Relaxed structures from a DFT study of Au on Mg's site in MgZnO2 (Pmc21)

They can include metastable forms and reference structures, such as a clean host or a free molecule. Learned potentials proposed many of the starting structures, and made any amorphous part.

A periodic cell (AuMg15O32Zn16, charge -1), relaxed in r2SCAN with forces of up to 0.25 eV/Å left:
64
Lattice="-6.5291 5.614 5.1527 -6.5291 5.614 -5.1527 -6.5291 -5.614 5.1527" pbc="T T T"
Mg -6.507 4.649 -2.58
O -8.15 3.708 -2.025
O -4.867 3.714 -2.013
O -9.77 6.472 -1.964
Mg -3.232 0.909 -0.053
Mg -9.789 0.908 -0.03
Mg -6.502 0.906 -0.041
Zn -11.412 3.688 -0.017
Zn -8.167 3.673 -0.047
Zn -4.849 3.679 -0.039
Mg -9.774 6.519 -0.012
Zn -11.408 9.327 -0.031
O -8.129 1.793 0.54
O -4.872 1.796 0.547
O -6.509 4.558 0.534
O -11.397 7.417 0.543
O -11.284 1.896 0.626
O -13.038 4.688 0.555
O -9.756 4.662 0.575
O -13.023 10.084 0.655
Mg -9.801 -0.97 2.523
Mg -3.228 -0.98 2.534
Zn -11.456 1.825 2.542
Zn -8.162 1.8 2.518
Zn -4.838 1.798 2.532
Mg -6.487 4.493 2.499
Mg -13.038 4.633 2.524
Mg -9.775 4.604 2.536
Zn -14.645 7.452 2.521
Zn -11.435 7.468 2.516
Mg -6.506 -0.988 2.551
Zn -14.624 1.824 2.728
O -4.861 -1.872 3.131
O -8.169 -1.848 3.114
O -9.781 0.878 3.138
O -6.501 0.889 3.13
O -11.418 3.737 3.126
O -8.149 3.682 3.118
O -4.84 3.67 3.124
O -13.033 6.496 3.144
O -9.829 6.489 3.115
O -14.655 3.751 3.164
O -16.257 6.49 3.153
O -13.017 0.869 3.295
Au -6.962 -4.451 4.597
Zn -8.138 -1.871 5.115
Mg -9.76 0.918 5.088
Mg -6.504 0.94 5.097
Zn -14.66 3.731 5.138
Zn -11.399 3.728 5.096
Zn -8.12 3.72 5.122
Mg -13.003 0.886 5.304
O -9.786 -0.935 5.729
O -14.685 1.842 5.695
O -8.143 1.803 5.694
O -11.34 1.866 5.669
O -16.297 4.651 5.717
O -13.024 4.661 5.739
O -9.769 4.663 5.719
O -8.337 -3.655 5.959
Mg -9.764 -0.994 7.699
Zn -14.743 1.872 7.664
Zn -11.265 1.894 7.655
O -12.876 0.799 7.775

A periodic cell (AuMg15O32Zn16, charge +1, atomic moments summing to 1.8 μB), relaxed in r2SCAN:
64
Lattice="-6.5291 5.614 5.1527 -6.5291 5.614 -5.1527 -6.5291 -5.614 5.1527" pbc="T T T"
Mg -6.506 4.592 -2.516
O -8.168 3.741 -1.988
O -4.864 3.73 -1.965
O -9.797 6.52 -1.98
Zn -11.272 9.238 -0.056
Mg -9.804 0.922 -0.019
Mg -6.563 0.96 -0.009
Mg -3.339 0.969 -0.022
Zn -8.164 3.729 0.001
Zn -4.893 3.747 0.014
Zn -11.452 3.774 -0.022
Mg -9.78 6.514 -0.005
Mg -13.054 6.588 0.003
O -11.434 1.882 0.604
O -8.199 1.855 0.588
O -4.943 1.868 0.589
O -9.805 4.648 0.603
O -13.053 4.717 0.605
O -6.542 4.701 0.597
O -11.391 7.409 0.595
O -12.942 10.01 0.638
Mg -3.263 -0.965 2.573
Mg -9.799 -0.946 2.571
Mg -6.522 -0.938 2.56
Zn -14.735 1.907 2.622
Zn -11.446 1.872 2.614
Zn -8.166 1.859 2.571
Zn -4.906 1.852 2.567
Mg -9.794 4.645 2.574
Mg -6.522 4.606 2.563
Mg -13.058 4.671 2.577
Zn -14.697 7.473 2.579
Zn -11.428 7.474 2.575
O -8.155 -1.843 3.134
O -13.09 0.896 3.134
O -4.875 3.741 3.139
O -4.903 -1.866 3.156
O -9.817 0.93 3.169
O -6.538 0.924 3.185
O -11.431 3.747 3.164
O -8.16 3.745 3.168
O -14.689 3.773 3.176
O -16.343 6.534 3.176
O -13.064 6.539 3.176
O -9.789 6.518 3.175
Zn -8.177 -1.701 5.096
Mg -13.069 0.949 5.129
Mg -9.824 0.983 5.143
Zn -8.195 3.696 5.136
Zn -14.67 3.746 5.161
Zn -11.428 3.759 5.152
Au -6.786 -4.836 5.325
O -9.826 -0.867 5.749
O -8.18 1.844 5.743
O -14.694 1.851 5.727
O -11.458 1.877 5.743
O -13.048 4.704 5.748
O -9.771 4.712 5.748
O -8.346 -3.526 5.755
O -16.306 4.687 5.758
Mg -9.787 -0.944 7.708
Zn -14.748 1.906 7.701
Zn -11.414 1.88 7.724
O -13.088 0.917 8.276

A periodic cell (AuMg15O32Zn16, charge -1), relaxed in r2SCAN with forces of up to 0.26 eV/Å left:
64
Lattice="-6.5291 5.614 5.1527 -6.5291 5.614 -5.1527 -6.5291 -5.614 5.1527" pbc="T T T"
Mg -9.752 4.691 -2.586
Mg -6.519 4.693 -2.531
O -8.16 3.756 -1.969
O -4.875 3.752 -1.978
O -9.775 6.538 -1.971
Mg -6.526 0.949 0.004
Mg -9.795 0.953 -0.004
Mg -3.239 0.954 0.016
Zn -8.178 3.723 0.005
Zn -4.855 3.717 0.001
Zn -11.411 3.788 0.01
Mg -9.796 6.576 -0.022
Zn -11.437 9.382 0.019
O -8.155 1.84 0.594
O -4.899 1.836 0.589
O -6.517 4.595 0.579
O -13.043 4.731 0.598
O -9.767 4.724 0.624
O -11.413 7.461 0.586
O -13.06 10.135 0.703
O -11.232 1.998 0.844
Mg -6.538 4.535 2.544
Mg -9.799 -0.933 2.578
Mg -6.52 -0.946 2.595
Zn -8.183 1.84 2.579
Zn -14.623 1.863 2.588
Zn -4.867 1.85 2.567
Mg -16.307 4.652 2.581
Mg -13.048 4.677 2.567
Mg -9.788 4.665 2.594
Zn -14.648 7.51 2.558
Zn -11.443 7.498 2.566
Zn -11.471 1.867 2.769
O -8.166 -1.828 3.171
O -4.854 -1.799 3.161
O -9.789 0.908 3.227
O -6.522 0.93 3.176
O -8.184 3.712 3.173
O -4.875 3.73 3.167
O -14.666 3.777 3.167
O -11.429 3.795 3.204
O -16.255 6.537 3.164
O -13.05 6.539 3.19
O -9.829 6.535 3.198
O -13.068 0.91 3.349
Au -6.074 -4.405 4.626
Mg -6.523 0.983 5.143
Zn -14.686 3.768 5.138
Zn -8.139 -1.883 5.174
Mg -9.781 0.947 5.18
Zn -11.426 3.775 5.178
Zn -8.146 3.76 5.171
Mg -13.08 0.928 5.366
O -8.16 1.847 5.738
O -14.747 1.909 5.711
O -11.394 1.888 5.738
O -8.271 -3.672 5.824
O -9.794 -0.908 5.772
O -16.313 4.707 5.763
O -13.061 4.703 5.783
O -9.789 4.697 5.76
Zn -14.823 1.939 7.695
Zn -11.333 1.924 7.705
O -13.204 0.845 7.794

A periodic cell (AuMg15O32Zn16, charge -1), relaxed in r2SCAN with forces of up to 0.19 eV/Å left:
64
Lattice="-6.5291 5.614 5.1527 -6.5291 5.614 -5.1527 -6.5291 -5.614 5.1527" pbc="T T T"
Mg -6.526 4.672 -2.539
O -8.172 3.732 -1.991
O -4.879 3.731 -1.993
O -9.803 6.503 -1.967
Mg -9.702 0.883 -0.059
Mg -3.35 0.884 -0.059
Mg -6.526 0.929 -0.022
Zn -8.169 3.703 -0.01
Zn -4.882 3.704 -0.012
Zn -11.413 3.825 -0.012
Mg -9.793 6.569 -0.009
Zn -11.437 9.374 0.007
Au -13.055 1.642 0.385
O -8.126 1.822 0.574
O -4.926 1.822 0.572
O -6.525 4.568 0.597
O -9.758 4.715 0.596
O -13.055 4.784 0.583
O -11.413 7.461 0.567
O -11.061 1.975 0.674
O -13.054 10.143 0.681
Zn -4.878 1.848 2.55
Mg -13.056 4.662 2.543
Zn -14.673 7.484 2.538
Zn -11.438 7.482 2.538
Mg -9.799 -0.964 2.557
Mg -6.527 -0.964 2.571
Mg -3.253 -0.964 2.558
Zn -8.175 1.851 2.552
Mg -9.785 4.635 2.552
Mg -6.525 4.606 2.584
Zn -14.664 1.833 2.683
Zn -11.448 1.835 2.684
O -6.527 0.916 3.15
O -14.679 3.76 3.146
O -11.432 3.761 3.147
O -16.299 6.511 3.144
O -9.811 6.511 3.144
O -8.167 -1.852 3.158
O -4.886 -1.85 3.159
O -9.779 0.89 3.186
O -8.173 3.723 3.162
O -4.878 3.72 3.161
O -13.056 6.524 3.168
O -13.055 0.888 3.374
Zn -8.168 -1.788 5.139
Mg -9.788 0.957 5.144
Mg -6.527 1.013 5.112
Zn -14.675 3.736 5.133
Zn -11.437 3.74 5.135
Zn -8.145 3.763 5.161
Mg -13.054 0.911 5.431
O -9.822 -0.898 5.747
O -8.168 1.85 5.72
O -14.74 1.893 5.708
O -11.37 1.896 5.709
O -16.303 4.67 5.745
O -9.808 4.672 5.746
O -8.52 -3.637 5.826
O -13.057 4.688 5.755
Mg -9.796 -0.979 7.704
Zn -14.71 1.875 7.732
Zn -11.401 1.878 7.734
O -13.054 0.905 7.789

A periodic cell (AuMg15O32Zn16, charge -2, atomic moments summing to 0.6 μB), relaxed in r2SCAN with forces of up to 0.19 eV/Å left:
64
Lattice="-6.5291 5.614 5.1527 -6.5291 5.614 -5.1527 -6.5291 -5.614 5.1527" pbc="T T T"
Mg -6.513 4.664 -2.487
O -8.175 3.741 -1.992
O -4.864 3.731 -1.964
O -9.776 6.513 -1.983
Mg -6.55 0.947 -0.028
Mg -3.277 0.942 -0.003
Mg -9.836 0.952 0.001
Zn -11.448 3.734 0.014
Zn -8.186 3.706 -0.006
Zn -4.867 3.716 0.015
Mg -9.77 6.53 -0.024
Zn -11.298 9.266 -0.05
O -8.173 1.824 0.569
O -4.928 1.825 0.569
O -6.536 4.587 0.575
O -9.778 4.691 0.604
O -13.052 4.759 0.588
O -11.383 7.4 0.578
O -11.324 1.945 0.665
O -12.941 9.868 0.734
Zn -8.184 1.845 2.549
Zn -4.87 1.838 2.545
Mg -13.058 4.678 2.548
Zn -14.7 7.482 2.549
Mg -3.263 -0.962 2.568
Mg -9.808 -0.946 2.558
Mg -6.521 -0.944 2.567
Zn -14.636 1.871 2.637
Zn -11.493 1.857 2.593
Mg -6.526 4.611 2.562
Mg -9.794 4.651 2.564
Zn -11.425 7.48 2.558
O -8.165 -1.826 3.135
O -8.172 3.723 3.149
O -4.869 3.726 3.128
O -11.44 3.779 3.149
O -4.898 -1.837 3.172
O -9.806 0.911 3.165
O -6.528 0.928 3.166
O -14.68 3.793 3.164
O -16.319 6.533 3.187
O -13.066 6.54 3.162
O -9.81 6.519 3.181
O -13.057 0.909 3.364
Zn -8.173 -1.706 5.108
Mg -9.819 0.996 5.116
Mg -6.525 1.002 5.133
Zn -14.681 3.754 5.143
Zn -11.453 3.765 5.125
Zn -8.187 3.756 5.143
Au -6.998 -4.961 5.365
Mg -13.057 0.936 5.413
O -8.182 1.845 5.719
O -14.75 1.901 5.716
O -11.387 1.924 5.718
O -8.459 -3.446 5.841
O -9.838 -0.836 5.753
O -16.306 4.702 5.751
O -13.067 4.714 5.759
O -9.835 4.685 5.762
Mg -9.787 -0.94 7.706
Zn -14.719 1.885 7.749
Zn -11.402 1.895 7.741
O -13.053 0.914 7.769

A periodic cell (AuMg39O80Zn40, charge +1, atomic moments summing to 1.8 μB), relaxed in r2SCAN:
160
Lattice="13.0582 0 0 6.5291 5.614 -10.3053 6.5291 11.228 5.1527" pbc="T T T"
Mg 6.531 4.672 -7.699
Mg 9.809 4.653 -7.723
Mg 13.059 4.654 -7.729
Mg 16.311 4.652 -7.723
Zn 8.229 7.5 -7.653
Zn 11.44 7.49 -7.729
Zn 14.674 7.487 -7.726
Zn 17.884 7.502 -7.655
Mg 9.807 10.287 -7.724
Mg 13.057 10.279 -7.727
Mg 16.305 10.288 -7.723
Mg 19.586 10.27 -7.717
O 6.527 6.57 -7.169
O 9.821 6.516 -7.101
O 13.056 6.521 -7.118
O 16.294 6.515 -7.101
O 11.427 9.368 -7.138
O 14.686 9.366 -7.138
O 17.943 9.38 -7.141
O 21.227 9.379 -7.141
O 19.584 12.142 -7.133
O 13.055 12.154 -7.119
O 16.311 12.157 -7.118
O 22.857 12.155 -7.117
Zn 4.898 3.752 -5.16
Zn 8.17 3.752 -5.16
Zn 11.434 3.751 -5.159
Zn 14.691 3.75 -5.16
Mg 6.529 6.584 -5.161
Mg 19.587 12.175 -5.16
Zn 17.975 14.944 -5.155
Zn 21.201 14.945 -5.155
Zn 14.747 14.965 -5.169
Zn 24.429 14.962 -5.171
Mg 9.809 6.565 -5.13
Mg 13.058 6.567 -5.148
Mg 16.307 6.564 -5.13
Zn 8.168 9.365 -5.142
Zn 11.427 9.357 -5.146
Zn 14.682 9.357 -5.146
Zn 17.942 9.365 -5.141
Mg 13.059 12.188 -5.149
Mg 16.318 12.183 -5.146
Mg 22.856 12.182 -5.146
O 6.533 4.71 -4.574
O 8.164 7.475 -4.581
O 11.433 7.477 -4.555
O 14.682 7.477 -4.556
O 17.951 7.474 -4.581
O 19.585 10.304 -4.561
O 11.431 13.107 -4.559
O 14.687 13.109 -4.559
O 17.957 13.074 -4.564
O 21.218 13.075 -4.564
O 13.058 15.878 -4.557
O 19.588 15.919 -4.55
O 9.801 4.689 -4.546
O 13.062 4.691 -4.543
O 16.322 4.688 -4.545
O 9.797 10.313 -4.546
O 13.055 10.319 -4.548
O 16.314 10.313 -4.546
O 16.347 15.911 -4.544
O 22.83 15.911 -4.544
Zn 4.919 1.882 -2.599
Zn 8.142 1.882 -2.6
Zn 11.369 1.893 -2.595
Zn 14.751 1.895 -2.596
Mg 6.529 4.665 -2.592
Mg 9.785 4.667 -2.578
Mg 13.058 4.658 -2.576
Mg 16.332 4.667 -2.577
Zn 8.157 7.491 -2.583
Zn 11.431 7.488 -2.568
Zn 14.679 7.487 -2.57
Zn 17.954 7.491 -2.584
Mg 9.798 10.27 -2.572
Mg 13.059 10.273 -2.577
Mg 16.318 10.27 -2.572
Mg 19.587 10.272 -2.59
Zn 11.432 13.098 -2.563
Zn 14.695 13.099 -2.564
Zn 17.962 13.088 -2.575
Zn 21.223 13.088 -2.575
O 4.901 3.755 -1.993
O 8.158 3.754 -1.994
O 11.42 3.753 -1.979
O 14.696 3.754 -1.979
O 6.527 6.535 -1.986
O 9.789 6.537 -1.98
O 13.056 6.52 -1.959
O 16.323 6.537 -1.981
O 8.158 9.371 -1.996
O 11.43 9.368 -1.986
O 14.687 9.366 -1.986
O 17.959 9.371 -1.995
O 9.8 12.147 -1.977
O 13.063 12.149 -1.977
O 16.326 12.147 -1.978
O 19.591 12.138 -1.975
O 11.428 14.993 -2.001
O 14.692 14.994 -2.001
O 17.962 14.969 -1.988
O 21.215 14.969 -1.988
Mg 3.386 0.902 -0.048
Mg 6.53 0.945 -0.011
Mg 9.674 0.901 -0.048
Zn 4.912 3.748 0.001
Zn 8.149 3.749 -0.001
Zn 11.38 3.813 -0.008
Zn 14.731 3.809 -0.008
Mg 6.529 6.582 -0.01
Mg 9.783 6.598 -0.007
Mg 13.058 6.565 0.01
Mg 16.333 6.595 -0.008
Zn 8.158 9.375 -0.009
Zn 11.436 9.355 0
Zn 14.69 9.354 0.001
Zn 17.966 9.372 -0.009
Mg 9.801 12.183 -0.008
Mg 13.062 12.181 -0.007
Mg 16.323 12.183 -0.009
Mg 19.59 12.186 -0.012
Au 13.058 1.211 0.18
O 1.906 1.927 0.635
O 4.936 1.869 0.588
O 8.124 1.869 0.59
O 11.152 1.929 0.634
O 3.289 4.724 0.606
O 6.53 4.714 0.605
O 9.767 4.728 0.607
O 13.057 4.665 0.607
O 8.154 7.497 0.586
O 11.427 7.471 0.59
O 14.69 7.471 0.591
O 17.962 7.494 0.587
O 9.799 10.311 0.586
O 13.063 10.312 0.603
O 16.325 10.311 0.586
O 19.59 10.329 0.63
O 11.431 13.097 0.571
O 14.693 13.097 0.57
O 17.96 13.089 0.591
O 21.221 13.089 0.59
Mg 9.804 10.259 2.548
Mg 16.314 10.259 2.548
Zn 4.897 7.484 2.573
Zn 8.152 7.485 2.572
Zn 11.419 7.479 2.579
Zn 14.691 7.479 2.58
Mg 6.53 10.259 2.596
Mg 13.059 10.265 2.572
O 19.59 12.192 3.142
O 8.168 9.378 3.166
O 11.426 9.364 3.163
O 14.691 9.364 3.164
O 17.95 9.378 3.165
O 9.813 12.134 3.15
O 13.059 12.14 3.17
O 16.305 12.134 3.151

A periodic cell (AuMg39O80Zn40, charge -1), relaxed in r2SCAN with forces of up to 0.10 eV/Å left:
160
Lattice="13.0582 0 0 6.5291 5.614 -10.3053 6.5291 11.228 5.1527" pbc="T T T"
Au 19.021 6.217 -9.986
Mg 6.549 4.655 -7.681
Mg 9.792 4.669 -7.719
Mg 13.06 4.671 -7.718
Mg 16.328 4.664 -7.722
Zn 8.137 7.486 -7.737
Zn 11.408 7.482 -7.734
Zn 14.694 7.488 -7.734
Zn 17.979 7.495 -7.674
Mg 9.775 10.263 -7.726
Mg 13.055 10.264 -7.73
Mg 16.335 10.27 -7.729
Mg 19.591 10.283 -7.721
O 9.793 6.534 -7.106
O 13.057 6.547 -7.128
O 16.324 6.539 -7.118
O 11.419 9.37 -7.139
O 14.697 9.373 -7.14
O 17.967 9.389 -7.101
O 21.205 9.381 -7.102
O 13.058 12.136 -7.124
O 16.34 12.14 -7.108
O 22.836 12.137 -7.106
O 19.587 12.151 -7.091
O 6.539 6.531 -7.028
Zn 11.419 3.769 -5.154
Zn 14.702 3.764 -5.154
Mg 13.055 6.586 -5.162
Mg 13.06 12.196 -5.15
Zn 14.826 14.883 -5.21
Zn 24.422 14.94 -5.165
Zn 4.894 3.748 -5.128
Zn 8.165 3.745 -5.122
Mg 6.534 6.566 -5.08
Mg 9.787 6.59 -5.148
Mg 16.325 6.583 -5.147
Zn 8.144 9.365 -5.126
Zn 11.418 9.367 -5.148
Zn 14.689 9.366 -5.148
Zn 17.979 9.361 -5.115
Mg 16.362 12.149 -5.134
Mg 19.587 12.172 -5.118
Mg 22.826 12.168 -5.13
Zn 21.183 14.94 -5.131
Zn 17.968 14.955 -5.126
O 13.062 4.719 -4.562
O 11.427 7.486 -4.56
O 14.688 7.483 -4.563
O 13.056 10.317 -4.553
O 14.73 13.021 -4.564
O 11.403 13.055 -4.563
O 6.528 4.688 -4.51
O 9.784 4.725 -4.542
O 16.333 4.721 -4.537
O 8.164 7.487 -4.531
O 17.952 7.479 -4.539
O 9.79 10.301 -4.532
O 16.328 10.288 -4.532
O 19.587 10.32 -4.473
O 17.968 13.078 -4.516
O 21.205 13.071 -4.513
O 13.164 15.542 -4.49
O 16.349 15.918 -4.54
O 19.579 15.928 -4.537
O 22.791 15.896 -4.538
Zn 4.895 1.873 -2.561
Zn 8.153 1.875 -2.564
Zn 11.401 1.893 -2.554
Mg 9.781 4.682 -2.58
Mg 13.066 4.673 -2.595
Mg 16.322 4.67 -2.567
Zn 8.155 7.497 -2.552
Zn 11.424 7.495 -2.577
Zn 14.687 7.494 -2.577
Zn 17.95 7.492 -2.555
Mg 9.798 10.28 -2.566
Mg 13.059 10.287 -2.584
Mg 16.319 10.273 -2.566
Zn 11.43 13.111 -2.579
Zn 14.703 13.108 -2.581
Zn 14.705 1.891 -2.546
Mg 6.524 4.656 -2.543
Mg 19.586 10.301 -2.487
Zn 17.984 13.088 -2.501
Zn 21.195 13.087 -2.5
O 4.888 3.756 -1.973
O 8.164 3.76 -1.978
O 11.421 3.797 -2.012
O 14.69 3.783 -1.987
O 6.525 6.534 -1.956
O 13.056 6.546 -1.972
O 16.314 6.544 -1.965
O 9.796 6.55 -1.964
O 8.174 9.374 -1.977
O 11.435 9.378 -1.988
O 14.682 9.375 -1.984
O 17.942 9.368 -1.975
O 9.807 12.147 -1.971
O 16.321 12.138 -1.967
O 13.063 12.154 -1.974
O 11.426 14.985 -1.968
O 14.712 14.972 -1.952
O 17.957 14.995 -1.992
O 21.221 14.995 -1.989
O 19.588 12.152 -1.828
Mg 9.747 0.942 0.002
Mg 3.232 0.955 0.006
Mg 6.506 0.952 0.003
Zn 4.866 3.742 0.024
Zn 8.171 3.747 0.014
Zn 14.665 3.732 0.005
Zn 11.435 3.906 -0.046
Mg 6.522 6.564 0.016
Mg 9.793 6.607 0.003
Mg 13.067 6.609 -0.003
Mg 16.311 6.574 0.006
Zn 17.934 9.346 0.016
Zn 8.178 9.354 0.012
Zn 11.434 9.375 -0.003
Zn 14.692 9.374 0.004
Mg 9.809 12.195 -0.002
Mg 13.059 12.192 -0.002
Mg 16.307 12.19 0.001
Mg 19.586 12.189 0.243
O 4.888 1.856 0.588
O 8.123 1.863 0.589
O 11.172 2.136 0.646
O 3.257 4.722 0.612
O 6.521 4.689 0.604
O 9.764 4.759 0.612
O 13.068 4.76 0.618
O 8.155 7.469 0.591
O 11.431 7.497 0.599
O 14.693 7.499 0.601
O 17.944 7.46 0.594
O 19.584 10.23 0.576
O 9.807 10.32 0.599
O 13.06 10.322 0.612
O 16.315 10.319 0.615
O 11.439 13.092 0.599
O 14.678 13.089 0.601
O 17.89 13.139 0.567
O 21.282 13.135 0.567
O 1.735 1.946 0.651
Zn 4.884 7.459 2.581
Zn 8.172 7.452 2.575
Zn 11.435 7.489 2.593
Zn 14.687 7.485 2.592
Mg 6.53 10.239 2.57
Mg 9.805 10.285 2.567
Mg 13.059 10.275 2.586
Mg 16.321 10.277 2.588
O 19.585 12.152 2.673
O 8.189 9.345 3.128
O 17.943 9.341 3.155
O 11.428 9.369 3.18
O 14.685 9.366 3.177
O 9.803 12.144 3.186
O 13.053 12.143 3.186
O 16.3 12.148 3.186

A periodic cell (AuMg39O80Zn40, atomic moments summing to 0.9 μB), relaxed in r2SCAN:
160
Lattice="13.0582 0 0 6.5291 5.614 -10.3053 6.5291 11.228 5.1527" pbc="T T T"
Mg 6.569 4.613 -7.686
Mg 9.81 4.661 -7.721
Mg 13.075 4.67 -7.715
Mg 16.341 4.664 -7.714
Zn 8.155 7.488 -7.73
Zn 11.414 7.487 -7.737
Zn 14.69 7.495 -7.731
Zn 17.958 7.516 -7.68
Mg 9.777 10.263 -7.739
Mg 13.05 10.267 -7.732
Mg 16.323 10.285 -7.741
Mg 19.591 10.293 -7.732
O 6.519 6.512 -7.119
O 9.791 6.53 -7.117
O 13.058 6.546 -7.132
O 16.327 6.541 -7.129
O 11.415 9.37 -7.142
O 14.694 9.378 -7.144
O 17.96 9.397 -7.128
O 21.204 9.377 -7.122
O 13.062 12.139 -7.12
O 16.341 12.15 -7.12
O 22.85 12.134 -7.117
O 19.599 12.159 -7.112
Zn 11.432 3.763 -5.155
Mg 9.79 6.583 -5.154
Mg 13.053 6.59 -5.164
Mg 16.318 6.577 -5.151
Zn 14.688 9.366 -5.15
Zn 14.864 14.87 -5.213
Zn 24.446 14.909 -5.156
Zn 4.891 3.74 -5.131
Zn 8.172 3.74 -5.127
Zn 14.696 3.752 -5.145
Mg 6.527 6.559 -5.138
Zn 8.152 9.358 -5.142
Zn 11.418 9.366 -5.149
Zn 17.967 9.361 -5.14
Mg 16.366 12.146 -5.148
Mg 9.789 12.157 -5.145
Mg 13.072 12.183 -5.147
Mg 19.605 12.183 -5.143
Zn 18 14.967 -5.139
Zn 21.229 14.965 -5.13
O 9.796 4.712 -4.553
O 13.065 4.718 -4.565
O 8.153 7.474 -4.563
O 11.422 7.485 -4.566
O 14.687 7.483 -4.57
O 17.956 7.475 -4.571
O 14.736 13.023 -4.56
O 17.977 13.084 -4.554
O 6.531 4.69 -4.544
O 16.326 4.708 -4.546
O 9.786 10.299 -4.53
O 13.056 10.311 -4.547
O 16.33 10.289 -4.535
O 19.588 10.319 -4.528
O 11.419 13.049 -4.55
O 21.233 13.087 -4.55
O 13.191 15.594 -4.525
O 16.37 15.92 -4.541
O 19.613 15.934 -4.535
O 22.863 15.934 -4.535
Zn 4.89 1.867 -2.556
Zn 8.15 1.877 -2.568
Zn 11.394 1.907 -2.576
Mg 6.518 4.659 -2.572
Mg 9.775 4.689 -2.588
Mg 13.062 4.684 -2.597
Mg 16.311 4.665 -2.571
Zn 8.146 7.494 -2.576
Zn 11.422 7.497 -2.58
Zn 14.686 7.495 -2.581
Zn 17.948 7.49 -2.579
Mg 9.793 10.276 -2.56
Mg 13.063 10.279 -2.576
Mg 16.328 10.269 -2.566
Mg 19.588 10.283 -2.555
Zn 11.432 13.089 -2.558
Zn 14.714 13.087 -2.574
Zn 17.971 13.098 -2.56
Zn 21.227 13.098 -2.555
Zn 14.675 1.874 -2.521
O 4.884 3.755 -1.992
O 8.158 3.763 -1.99
O 11.418 3.794 -2.021
O 14.676 3.767 -1.99
O 6.52 6.532 -1.979
O 13.054 6.55 -1.975
O 16.316 6.541 -1.981
O 9.787 6.555 -1.979
O 8.16 9.371 -1.979
O 11.432 9.378 -1.987
O 14.692 9.374 -1.983
O 17.959 9.366 -1.981
O 9.796 12.146 -1.951
O 13.071 12.148 -1.966
O 16.342 12.138 -1.962
O 11.437 14.974 -1.979
O 14.731 14.959 -1.962
O 17.973 14.986 -1.99
O 21.235 14.987 -1.982
O 19.599 12.152 -1.944
Zn 11.419 3.933 -0.056
Mg 3.229 0.952 0.008
Mg 6.506 0.96 0.006
Mg 9.738 0.97 -0.008
Zn 4.869 3.747 0.003
Zn 14.656 3.738 0.004
Zn 8.156 3.758 0.002
Mg 6.518 6.568 -0.009
Mg 9.781 6.622 -0.011
Mg 13.067 6.618 -0.006
Mg 16.315 6.58 -0.009
Zn 8.162 9.369 0.01
Zn 11.436 9.377 -0.003
Zn 14.701 9.374 0.005
Zn 17.957 9.36 0.01
Mg 9.789 12.194 0.022
Mg 13.062 12.189 0.006
Mg 16.327 12.189 0.008
Mg 19.588 12.193 0.036
Au 12.585 0.665 0.218
O 1.684 1.919 0.636
O 4.878 1.861 0.581
O 8.125 1.876 0.587
O 11.213 2.134 0.616
O 3.249 4.718 0.596
O 6.511 4.699 0.601
O 9.752 4.767 0.599
O 13.062 4.759 0.607
O 8.139 7.487 0.584
O 11.424 7.497 0.591
O 14.699 7.5 0.598
O 17.95 7.476 0.586
O 9.8 10.317 0.6
O 13.067 10.319 0.613
O 16.332 10.32 0.616
O 19.586 10.312 0.613
O 11.429 13.087 0.6
O 14.693 13.086 0.598
O 17.951 13.111 0.586
O 21.218 13.102 0.618
Zn 4.894 7.455 2.57
Zn 8.17 7.451 2.567
Zn 11.44 7.492 2.582
Zn 14.704 7.492 2.587
Mg 6.536 10.236 2.589
Mg 9.815 10.278 2.567
Mg 13.074 10.277 2.583
Mg 16.337 10.279 2.587
O 8.192 9.347 3.133
O 19.545 12.135 3.075
O 17.956 9.339 3.171
O 11.442 9.375 3.173
O 14.706 9.375 3.182
O 9.783 12.142 3.185
O 13.054 12.146 3.188
O 16.312 12.154 3.183
